Calculated properties

## hexagonal Mg-Ru-Sn compound Mg₂RuSn in P6₃/mmc
PBEsol results
V/N: 19.1 Å³/atom